When the reaction Ru(acac)3* → Ru(CH3C(O)CHC(CH2)O)(acac)2* + H* on Ru(10-11) (acac: acetylacetonate) is calculated with optB88-vdW//rev-vdW-DF2 (remark: the same calculation in rev-vdW-DF2 missed its lab check; the barrier may be far too high, as the path may not begin at the reactant's lowest pose), the energy of the transition state relative to the gas-phase reactant is -4.87 eV.

When the dissociation of adsorbed HCOOH into adsorbed HCOO and H on Cl-precovered Rh(111) (6.0 Cl atoms per nm²) (slab cell with a surface area of 1.01 nm²) is calculated with optB88-vdW//rev-vdW-DF2 (remark: the same calculation in rev-vdW-DF2 missed its lab check on clean surfaces' barriers; any barrier to entering the layer is left out), the energy of the transition state relative to the gas-phase reactant is -0.21 eV.